First-principles data

Task: estimate the PBE result for a $\mathrm{Zr_{Hf}}$ center in TiHfCN [P4/mmm] (+0.5% biaxial strain in the (001) plane (indexed on the ordered cell), 12.5% Zr doping).
Answer: lattice constant a 3.153 Å, lattice constant c 4.499 Å, mean distance from the doped site to its 6 nearest neighbours 2.253 Å and change in volume per atom 0.117 %

Q: What does vdW-DF-cx give for ordered Hf$_{0.5}$Ti$_{0.5}$O$_2$ (100) [Pmn2$_1$] (7.8 Å slab)?
A: The electron affinity is 3.6 eV.

Task: estimate the PET-MAD-S 1.6 (machine-learned potential) result for Nb2WMo2 [C2/m].
Answer: volume 17 Å³ per atom

Task: estimate the PET-OMat-S (machine-learned potential) result for a neutral Nb-on-Si antisite (site 1 of 3) in NbSi3C4 [R3m] (32-atom cell, from the pure elements).
Answer: defect formation energy 1.6 eV

Q: What does PBE give for HfWTe$_8$ (110) [P422] (18.7 Å slab)?
A: The density of states within about 0.2 eV of the Fermi level is 0.339 states/eV per atom.

Q: What does PW91 give for Ba$_2$SrO$_3$ [P$\bar{3}$m1]?
A: The calculated widest gap near the Fermi level is 2.519 eV and the calculated gap between filled and empty levels is 2.519 eV.

Task: estimate the PBEsol result for a (001)-oriented slab of MoGe$_2$ (~8 Å thick, outermost Ge replaced by Al).
Answer: density of states within about 0.2 eV of the Fermi level 0.848 states/eV per atom

Q: What does HSE06@PBE give for Ga$_2$Te$_5$ (100) [I4/m] (11.8 Å slab)?
A: The ionization potential is 5.9 eV.

Q: What does PBE give for a (110)-oriented slab of PtAu (~12 Å thick ({100} of the parent cubic lattice))?
A: The lattice constant a is 4.027 Å, the lattice constant b is 4.157 Å, the mean distance to the nearest neighbour is 2.821 Å and the height between the outermost atoms is 10.24 Å.

Task: estimate the HSE06@PBE result for WMoSe$_3$Te [Pmc2$_1$].
Answer: calculated band gap 1.1 eV

Task: estimate the PBE result for Sr2HfSnO6 [I4/m] (remark: without LO-TO splitting).
Answer: top optical phonon 769 cm⁻¹

Task: estimate the PBE result for Sr2ZnB2O6 [C2/m, #12].
Answer: volume 12 Å³ per atom

Q: What does PBEsol give for FePt$_2$Ni$_2$ (10$\bar{1}$1) [R$\bar{3}$m] (6.9 Å slab)?
A: The net moment is 0.9 μB per atom.

Q: What does PBEsol give for V$_2$CN [P4/mmm] (remark: doubtful: it includes the strain energy of another functional's geometry)?
A: The energy of formation is -0.9 eV per atom.

Q: What does vdW-DF-cx give for VHf$_2$NbC$_4$ [Pmmm]?
A: The density of states within about 0.4 eV of the Fermi level is 0.390 states/eV per atom.

Task: estimate the PBEsol result for Pt$_2$AuAg (010) [C2/m] (8.4 Å slab).
Answer: surface energy 1.8 J/m²